First-principles data

With HSE06, we obtain for Be migration by the vacancy mechanism in Ga2O3 (space group C2/m) (β-phase, on Ga's site, paired with a vacancy of Ga, charge -4) (remark: The guest and the vacancy have formal charges of one sign, so they may repel, and be kept together only by the definition) a migration energy barrier along the [0 0 1] direction of 1.72 eV and a highest solute-jump saddle-point energy Esp of 1.66 eV.
With r²SCAN, we obtain for the (11-20) surface of Ba(BF4)(PF6) (space group P-62m) (ending in 2 F over BF2 and 2 F, from the bulk band edges) an EA of 2.7 eV.
With r²SCAN with HSE06 band edges, we obtain for Ba on K's site in K3(SeO4)F (space group I4/mcm) (site 4a at 0 0 0.25, in the growth that favours it most) (remark: further charges may be stable) a formation energy at the VBM for charge state +1 of -3.59 eV and a formation energy at the VBM for charge state -1 of 6.62 eV.
With HSE06, we obtain for the (10-11) facet of SrBaSeS (space group R3m) (terminated by a half-occupied layer of Se over Sr, from the bulk band edges) an ionisation energy of 5.9 eV.
Calculations on the (100) facet of pyrite-type osmium disulfide (space group Pa-3) (terminated by S over Os, from the bulk band edges) with r²SCAN yield an EA of 5.0 eV.
With r²SCAN, we obtain for the (111) surface of SmZn (space group Pm-3m) (ending in Zn over Sm) a workfunction of 3.6 eV.
Calculations on Sr on Hf's site next to a vacancy of O in HfO2 (space group Pca21) with HSE06 (remark: the host may rearrange around Sr_Hf–v_O(+2)) yield a magnetic moment (q = +2) of 0 μB.
Calculations on IrNiF6 (space group P-31c) with r²SCAN yield an E_hull of 10 meV per atom, an E_coh of 4.02 eV/atom, a density of 6.45 g/cm³ and a cohesive energy per atom with spin-orbit coupling (SOC) of 3.91 eV/atom.